Computed values

optB88-vdW gives tetragonal LaLuNb$_{2}$S$_{8}$ (I$\bar{4}$, tetragonal) (remark: doubtful: it includes the strain energy of another functional's geometry) a formation energy per atom of -1.5 eV/atom.
HSE06 predicts that tetragonal Si$_{2}$CGe (P$\bar{4}$m2, tetragonal) (under 5 GPa pressure) has a calculated E$_{g}$ of 0.0 eV.
PET-OMat-S (machine-learned potential) predicts that monoclinic Ba$_{3}$SrAg$_{4}$Se$_{6}$ (Cm, monoclinic) (remark: without LO-TO splitting) has a highest phonon wavenumber at q = 0 (without LO–TO splitting) of 163 1/cm.
PBEsol predicts that hexagonal Cd$_{2}$LaZn$_{3}$ (P6/mmm, hexagonal) has a ρλ perpendicular to the c-axis of 20.94 10⁻¹⁶ Ω m², a ρ$_{0λ}$ along c of 13.46 10⁻¹⁶ Ω m², a polycrystalline Poisson's ratio ν (Hill average) of 0.287, a polycrystalline longitudinal elastic wave velocity v$_{l}$ of 3.974 km/s, a v$_{t}$ (polycrystal) of 2.172 km/s and a Debye characteristic temperature from elastic data of 266.1 K.
r2SCAN+D3(BJ) gives tetragonal Cs$_{4}$Li$_{4}$PoTe$_{3}$ (I4mm, tetragonal) an average high-frequency dielectric constant of 4.371, a zero-frequency electronic refractive index (directional average) of 2.091 and an optical anisotropy Δn (n$_{e}$ − n$_{o}$) of -0.096.
SevenNet-0 (machine-learned potential) predicts that HfCu2Si2 (I4/mmm) has an elastic stiffness constant C$_{44}$ of 36.70 GPa, a polycrystalline Poisson's ratio ν (Hill average) of 0.384, a polycrystalline longitudinal elastic wave velocity v$_{l}$ of 4.676 km/s, a v$_{t}$ (polycrystal) of 2.031 km/s and a Debye characteristic temperature from elastic data of 281.8 K.
PBEsol gives rhombohedral SrGaB$_{2}$O$_{6}$ (R$\bar{3}$, rhombohedral) (biaxially strained by +0.5% in the (0001) plane) (remark: without LO-TO splitting) a highest phonon wavenumber at q = 0 (without LO–TO splitting) of 1217 1/cm.
AM05 gives tetragonal titanium orthosilicate (TiSiO$_{4}$) (I$\bar{4}$m2, tetragonal) an average volume per atom of 10 Å^3/atom.
mBEEF predicts that orthorhombic Sr$_{2}$Au$_{2}$AsPO$_{8}$ (Amm2, orthorhombic) has an electron effective mass m* of 0.45 m_0.
AM05 gives cubic CrAu$_{3}$ (Pm$\bar{3}$m, cubic) (remark: without LO-TO splitting) a highest phonon wavenumber at q = 0 (without LO–TO splitting) of 186 1/cm.
HSE06 gives GeSi9 (R3m) a calculated minimum direct energy gap of 2.081 eV and a hole conductivity effective mass (directional harmonic mean) of 0.214 m_0.
r2SCAN gives SnCd4Se5 (I-4) an electron effective mass m* of 2.05 m_0.